Calculations on Eu1 In1 Zn1 (Imm2) ((001) in-plane biaxial strain of +0.8%) with DFT-PBEsol yield a spin polarisation near the Fermi level of 72.20 %, a max. atomic spin moment m<sub>s</sub> of 6.819 μB, a strain energy of 0.848 meV atom⁻¹ and an average in-plane stress (σ<sub>xx</sub> + σ<sub>yy</sub>)/2 (tensile > 0) of 0.690 GPa.
With DFT-PBEsol, we obtain for C1 Cr1 Fe2 Sc1 (P4/mmm) a spin polarisation near the Fermi level of -39.72 %, a max. atomic spin moment m<sub>s</sub> of 1.361 μB, an isotropic shear modulus μ (Hill approximation) of 98.28 GPa, a VRH Young's modulus of 256.7 GPa, an elastic stiffness coefficient c<sub>11</sub> of 406.2 GPa and an elastic stiffness coefficient c<sub>12</sub> of 139.7 GPa.
Calculations on Co4 Mo1 Nb1 Ni2 (Cmmm) (fixed NbMoIr<sub>2</sub>Co<sub>4</sub> cell) with DFT-PBEsol yield a spin polarisation near the Fermi level of -32.70 % and a max. atomic spin moment m<sub>s</sub> of 0.170 μB.
With DFT-PBEsol, we obtain for Mn7 O12 Sr1 (Im-3) ((001) in-plane biaxial strain of -3%) a spin polarisation near the Fermi level of -18.73 %, a max. atomic spin moment m<sub>s</sub> of 3.748 μB, a strain energy of 19.83 meV atom⁻¹ and an average in-plane stress (σ<sub>xx</sub> + σ<sub>yy</sub>)/2 (tensile > 0) of -10.30 GPa.
With DFT-PBEsol, we obtain for Fe3As2O8 (P-1) a spin polarisation near the Fermi level of -98.13 % and a max. atomic spin moment m<sub>s</sub> of 3.429 μB.
Calculations on Mo1 Re1 S6 Ti1 (P3m1) with rVV10 (remark: doubtful) yield a spin polarisation near the Fermi level of 26.73 %.
Calculations on Ni8FeCo (Cmmm) with DFT-PBEsol yield a spin polarisation near the Fermi level of -73.79 % and a max. atomic spin moment m<sub>s</sub> of 2.658 μB.
Calculations on BaEuAg2Cu2Ge4 (C222) (+2% uniaxial strain along [001]) with DFT-r2SCAN yield a spin polarisation near the Fermi level of 36.63 %, a max. atomic spin moment m<sub>s</sub> of 6.831 μB, a strain energy of 1.877 meV atom⁻¹ and a uniaxial stress σ (positive in tension) of 1.454 GPa.
With DFT-r2SCAN, we obtain for Cu3 Ni2 (Immm) (remark: doubtful) a spin polarisation near the Fermi level of -58.90 %.
Calculations on Co4 Fe1 Mn8 (C2/m) (pressurized to 8 GPa) with DFT-PBEsol (remark: doubtful) yield a spin polarisation near the Fermi level of 10.05 % and a max. atomic spin moment m<sub>s</sub> of 1.064 μB.
With DFT-PBEsol, we obtain for Cr1 N4 Nb3 (R-3m) a spin polarisation near the Fermi level of 4.08 %.
Calculations on Co1 Hg3 Ti4 (P4/mmm) with DFT-PBEsol (remark: doubtful: two programs disagree under PBEsol) yield a spin polarisation near the Fermi level of 8.58 % and a max. atomic spin moment m<sub>s</sub> of 0.745 μB.
Calculations on Pt3 Se6 Te2 V1 (P3m1) (+2% [11-20] uniaxial strain, lateral dimensions fixed) with DFT (LDA) yield a spin polarisation near the Fermi level of 48.33 % and a max. atomic spin moment m<sub>s</sub> of 1.550 μB.
Calculations on Cr3Au (Pm-3n) (on the lattice of V3Au) with DFT-r2SCAN (remark: doubtful) yield a spin polarisation near the Fermi level of -0.29 %.
Calculations on Mn2Co3Ga (P-3m1) with DFT-PBEsol yield a spin polarisation near the Fermi level of 70.39 % and a max. atomic spin moment m<sub>s</sub> of 2.653 μB.
With DFT-r2SCAN, we obtain for Au3 Pd3 V2 (Fmmm) a spin polarisation near the Fermi level of 84.84 %, an isotropic shear modulus μ (Hill approximation) of 43.23 GPa, a VRH Young's modulus of 117.8 GPa, a max. atomic spin moment m<sub>s</sub> of 2.417 μB, a Poisson's ratio (Voigt–Reuss–Hill average) of 0.363 and an aggregate compressional wave velocity V<sub>P</sub> of 3.897 km s⁻¹.
Calculations on Fe2 Mn1 Ti3 (P4/mmm) with TM yield a spin polarisation near the Fermi level of -45.38 %.
Calculations on C2 Os1 U2 (I4/mmm) with DFT-r2SCAN (remark: doubtful) yield a spin polarisation near the Fermi level of 58.37 %.
With DFT-r2SCAN, we obtain for B1 chromium monocarbide ((001) in-plane biaxial strain of -2%) (remark: doubtful) a spin polarisation near the Fermi level of 63.18 %, a max. atomic spin moment m<sub>s</sub> of 2.132 μB, a strain energy of 9.644 meV atom⁻¹ and an average in-plane stress (σ<sub>xx</sub> + σ<sub>yy</sub>)/2 (tensile > 0) of -9.465 GPa.
Calculations on Co1 F6 Y1 (R-3) with DFT-PBEsol yield a spin polarisation near the Fermi level of -100 % and a max. atomic spin moment m<sub>s</sub> of 3.128 μB.
With SOGGA, we obtain for Gd2 In1 Pd6 (P-3m1) a spin polarisation near the Fermi level of -0.49 % and a max. atomic spin moment m<sub>s</sub> of 6.808 μB.
With DFT (LDA), we obtain for Magnéli phase V<sub>9</sub>O<sub>17</sub> a spin polarisation near the Fermi level of 66.12 %.
With AM05, we obtain for Ni3Fe (Pmmn) (-3% biaxial strain in the (001) plane) a spin polarisation near the Fermi level of -57.82 % and a max. atomic spin moment m<sub>s</sub> of 2.658 μB. Experiment gives unstrained Ni3Fe (Cu3Au type (L1_2), Pm-3m) an ordered moment of 2.97 μB (for Fe, 298 K, neutron diffraction and magnetization).
With AM05, we obtain for CaRhF6 (R-3m) (remark: doubtful: the smearing may have much effect on the result) a spin polarisation near the Fermi level of -85.69 % and a max. atomic spin moment m<sub>s</sub> of 0.569 μB.